Formula & Method & Transition-state Sc–H bond length for the bond being broken [Å] & Magnitude of the TS imaginary frequency with the slab atoms held fixed [cm⁻¹] & net charge on the adsorbate at the saddle point (Bader partitioning) [e] & ΔZPE‡ (forward) [eV] \\
\hline
*ScHBr$_2$ → *ScBr$_2$ + *H on the Al/Sc-terminated Al$_3$Sc(111) facet & rev-vdW-DF2 & 2.76 & 415 & -0.75 & -0.03 \\